Computed values

Within RPBE//rev-vdW-DF2, the reaction MoN(CO)3* → Mo(CO)3* + N* on Mo/N-terminated β-Mo2N(001) is found to have a reaction barrier measured from the adsorbed reactant of 0.40 eV.
Within RPBE//rev-vdW-DF2, the reaction Al(CH3)2Cl2* → Al(CH3)2Cl* + Cl* on Al/Ni-terminated NiAl(110) is found to have a reaction barrier measured from the adsorbed reactant of 0.45 eV.
Within rev-vdW-DF2, the reaction Al(C2H5)(Cp)* → Al(C2H5)* + (Cp)* on Al-terminated θ-CuAl2(001) (remark: this method missed its lab check; a bond is so stretched that an adsorbate may be little more than its pieces; the saddle has no imaginary mode on a rigid slab) is found to have a reaction barrier measured from the adsorbed reactant of 0.03 eV.
NH3* → NH2* + H* on Ru(10-15) was studied in rev-vdW-DF2 (remark: this method missed its lab check), where its reaction barrier measured from the adsorbed reactant equals 0.84 eV and its Ea,app (from the gas-phase reactant) equals -0.50 eV.
the reaction AlH(iPr-amd)* → AlH* + iPr-amd* on Cu(111) (iPr-amd: N,N'-diisopropylacetamidinate) was studied in rev-vdW-DF2 (remark: this method missed its lab check; DFT didn't follow the whole path), where its reaction barrier measured from the adsorbed reactant equals 1.58 eV.
Within RPBE//rev-vdW-DF2, the Pt(CH2)(CH3)* → Pt(CH3)* + CH2* reaction on silicon-terminated PtSi(011) (axes b < a < c) is found to have a reaction barrier measured from the adsorbed reactant of 0.43 eV.
the reaction BC* → B* + C* on Si-terminated C54-TiSi2(111) was studied in RPBE//rev-vdW-DF2 (remark: the saddle has no imaginary mode on a rigid slab; the surface itself rearranges), where its reaction barrier measured from the adsorbed reactant equals 1.67 eV.
the reaction Ti(NH3)(Cp)* → Ti(Cp)* + NH3* on N/Ti-terminated TiN(100) was studied in optB88-vdW//rev-vdW-DF2 (remark: the same calculation in rev-vdW-DF2 missed its lab check; the saddle has no imaginary mode on a rigid slab), where its reaction barrier measured from the adsorbed reactant equals 0.46 eV.
Within RPBE//rev-vdW-DF2, the Ru(OH)* → Ru* + OH* step on aluminum-terminated RuAl(100) is found to have a reaction barrier measured from the adsorbed reactant of 0.32 eV.
Within r2SCAN+rVV10//rev-vdW-DF2, the CH3NCH* fragmentation step giving CH3N* + CH* on a CoAl(110) slab with an Al/Co mixed termination (remark: the same calculation in rev-vdW-DF2 missed its lab check; the slab's lower magnetic state isn't used) is found to have a reaction barrier measured from the adsorbed reactant of 1.11 eV.
Within RPBE//rev-vdW-DF2, the decomposition of adsorbed Al(CH3CH(CH2)CH3)I2 to adsorbed AlI2 and CH3CH(CH2)CH3 on aluminum-terminated Al3Ti(110) (remark: an adsorbate has partly split) is found to have a reaction barrier measured from the adsorbed reactant of 0.45 eV.
the reaction Ta(NH2)(HF)F3* → Ta(NH2)F3* + HF* on N-terminated ε-TaN(10-11) was studied in r2SCAN+rVV10//rev-vdW-DF2 (remark: the same calculation in rev-vdW-DF2 missed its lab check; freeing the products takes more than this barrier; a reactant or product has no intact minimum), where its reaction barrier measured from the adsorbed reactant equals 0.20 eV.
the reaction BH2Cl* → BHCl* + H* on Mo(111) was studied in optB88-vdW//rev-vdW-DF2 (remark: the same calculation in rev-vdW-DF2 missed its lab check; the barrier may be far too high, as the path may not begin at the reactant's lowest pose; a reactant or product has no intact minimum; further bonds break past the saddle), where its reaction barrier measured from the adsorbed reactant equals 0.50 eV and its Ea,app (from the gas-phase reactant) equals -2.00 eV.
Within optB88-vdW//rev-vdW-DF2, the reaction SiI2CH3* → CH3* + SiI2* on Si-terminated TiSi(210) (axes b < c < a) (remark: the same calculation in rev-vdW-DF2 missed its lab check; further bonds break past the saddle) is found to have a reaction barrier measured from the adsorbed reactant of 1.82 eV.
Within r2SCAN+rVV10//rev-vdW-DF2, the dissociation step *CHCHC → *CHC + *CH on the (111) facet of Ir (remark: the same calculation in rev-vdW-DF2 missed its lab check) is found to have a reaction barrier measured from the adsorbed reactant of 1.32 eV.
Within RPBE//rev-vdW-DF2, the reaction CoCp(CO)2* → CoCp(CO)* + CO* on Co(0001) is found to have a reaction barrier measured from the adsorbed reactant of 0.12 eV and an Ea,app (from the gas-phase reactant) of -0.35 eV.
Within r2SCAN+rVV10//rev-vdW-DF2, the surface reaction CNH2_ads → CNH_ads + H_ads on RhAl(110), Al/Rh termination (remark: the same calculation in rev-vdW-DF2 missed its lab check; a much lower path may exist) is found to have a reaction barrier measured from the adsorbed reactant of 1.42 eV.
the surface reaction CH3CHCHC(CH3)O_ads → CH3CCHC(CH3)O_ads + H_ads on Al3Sc(111), Al/Sc termination was studied in r2SCAN+rVV10//rev-vdW-DF2 (remark: the same calculation in rev-vdW-DF2 missed its lab check), where its reaction barrier measured from the adsorbed reactant equals 0.93 eV and its Ea,app (from the gas-phase reactant) equals -1.46 eV.
Within RPBE//rev-vdW-DF2, the reaction CH3OH* → CH2OH* + H* on Ru/Si-terminated CsCl-type RuSi(110) is found to have a reaction barrier measured from the adsorbed reactant of 1.19 eV and an Ea,app (from the gas-phase reactant) of 1.17 eV.
Ta(CH3CH(CH2)CH3)Cl4* dissociation to TaCl4* and CH3CH(CH2)CH3* on Al-terminated Al3Ta(110) was studied in rev-vdW-DF2 (remark: this method missed its lab check), where its reaction barrier measured from the adsorbed reactant equals 0.47 eV.
Within r2SCAN+rVV10//rev-vdW-DF2, the reaction cyclo[CH2CHCHCHCHCH]* → C6H6* + H* on Ni(111) (remark: the same calculation in rev-vdW-DF2 missed its lab check) is found to have a reaction barrier measured from the adsorbed reactant of 0.44 eV.
Within rev-vdW-DF2, SiI2N(C(CH3)(NCH(CH3)2))(CH(CH3)2)* → iPr-amd* + SiI2* on the Ni-terminated δ-Ni2Si(100) surface (axes b < a < c) (iPr-amd: N,N'-diisopropylacetamidinate) (remark: this method missed its lab check) is found to have a reaction barrier measured from the adsorbed reactant of 0.37 eV.
Within optB88-vdW//rev-vdW-DF2, loss of one H atom from adsorbed CH3NCCH2 to the surface, forming CH2CNCH2* and H*, on Si-terminated NiSi2(111) (remark: the same calculation in rev-vdW-DF2 missed its lab check) is found to have a reaction barrier measured from the adsorbed reactant of 1.16 eV and an Ea,app (from the gas-phase reactant) of -0.94 eV.
the splitting of molecularly adsorbed B2 into 2 B adatoms on the Si-terminated (112) facet of tetragonal-phase MoSi2 was studied in RPBE//rev-vdW-DF2 (remark: the surface itself rearranges; the barrier may be far too high, as the path may not begin at the reactant's lowest pose; only an estimate, as no saddle converged), where its reaction barrier measured from the adsorbed reactant equals 0.98 eV.
Within RPBE//rev-vdW-DF2, the bond scission of adsorbed C2H5 that gives CH3* and CH2* on Si-terminated WSi2(112) with the tetragonal crystal structure is found to have a reaction barrier measured from the adsorbed reactant of 2.69 eV.
Within optB88-vdW//rev-vdW-DF2, Al(CH3CH(CH2)CH3)(acac)_ads → Al(CH3CH(CH2)CH3)_ads + acac_ads on an IrAl(110) slab with a mixed Al/Ir surface layer (acac: acetylacetonate) (remark: the same calculation in rev-vdW-DF2 missed its lab check; the saddle has no imaginary mode on a rigid slab; the surface itself rearranges) is found to have a reaction barrier measured from the adsorbed reactant of 1.28 eV.
Within RPBE//rev-vdW-DF2, CH3C(CH2)CH2* → CH3C(CH)CH2* + H* on W(110) is found to have a reaction barrier measured from the adsorbed reactant of 0.43 eV.
Within rev-vdW-DF2, the reaction SiCl2OC(CH3)(CHC(CH3)(O))* → acac* + SiCl2* on Co/Si-terminated CoSi(100) (acac: acetylacetonate) (remark: this method missed its lab check) is found to have a reaction barrier measured from the adsorbed reactant of 0.65 eV.
the reaction SiH2I* → SiH2* + I* on Si-terminated CoSi2(111) was studied in optB88-vdW//rev-vdW-DF2 (remark: the same calculation in rev-vdW-DF2 missed its lab check), where its reaction barrier measured from the adsorbed reactant equals 0.09 eV.
CH3F* dissociation to CH3* + F* on Si-terminated IrSi(011) (cell axes ordered b < a < c) was studied in RPBE//rev-vdW-DF2 (remark: a structure isn't fully relaxed), where its reaction barrier measured from the adsorbed reactant equals 0.53 eV and its Ea,app (from the gas-phase reactant) equals 0.62 eV.
Within rev-vdW-DF2, Rh(111): Rh(CF3C(O)CC(CF3)O)(CO)2* -> Rh(CO)2* + CF3C(O)CC(CF3)O* (remark: this method missed its lab check; the barrier may be far too high, as the path may not begin at the reactant's lowest pose) is found to have a reaction barrier measured from the adsorbed reactant of 0.71 eV.
Within RPBE//rev-vdW-DF2, the reaction CH* → C* + H* on Si-terminated MnP-type RhSi(011) (axes b < a < c) is found to have a reaction barrier measured from the adsorbed reactant of 1.49 eV.